With PET-OMat-S (machine-learned potential), we obtain for ordered Sn₀.₂₅Ge₀.₇₅S in C2/m, no. 12 (under biaxial strain of -1% in the (001) plane) a strain energy of 1.400 meV atom⁻¹ and a ⟨σ∥⟩ (tension positive) of -1.089 GPa. Calculations on a sheet of NbSe2 (+1% uniaxial strain in its plane, at right angles to a shortest lattice vector) with PBE (remark: without LO-TO splitting) yield a highest Γ-point phonon frequency of 283 cm⁻¹. With PBE, we obtain for C₂SiTa in P3m1, no. 156 (under biaxial strain of -1.5% in the (0001) plane) a density of states N(E) averaged over approximately EF ± 0.2 eV of 0.237 states/eV per atom. With LDA, we obtain for Al₂NP in P3m1, no. 156 (remark: doubtful: it includes the strain energy of another functional's geometry) a formation energy of -0.71 eV/atom. Calculations on Cd₃STe₅Zn₃ in Cm, no. 8 with LDA yield a directional harmonic mean hole mass ⟨1/mh*⟩⁻¹ of 0.191 m0. Calculations on NiAs-type CuSn (uniaxial [0001] strain of +2.25%) with PBE yield a mean transverse strain ε_trans of -0.507 %. With HSE06@PBE, we obtain for wurtzite aluminum antimonide (under biaxial strain of -1.2% in the (11-20) plane) a calculated direct gap Eg,dir of 1.393 eV. As measured, unstrained AlSb (zincblende, F-43m) has a smallest direct gap of 2.2 eV (300 K). Calculations on BN₅Sc₄ in C2/m, no. 12 with PBEsol yield an avg. NN distance at the B site (6 neighbors) of 2.077 Å. Calculations on CaMg₄Mn in P-6m2, no. 187 with LAK yield a net magnetization of 0.70 μ_B/atom. Calculations on ordered Mg₀.₆Zn₀.₄S in Immm, no. 71 (uniaxial [010] strain of -1%) with mBJ yield a calculated Eg of 2.65 eV. Calculations on Cd₃SSeTe in Imm2, no. 44 with Stillinger-Weber (force field) yield a V/N of 28.6 Å³/atom. Calculations on ordered Sc₀.₆₂₅Al₀.₃₇₅N in R-3m, no. 166 (at p = 4 GPa) with r²SCAN yield a directional harmonic mean hole mass ⟨1/mh*⟩⁻¹ of 0.446 m0.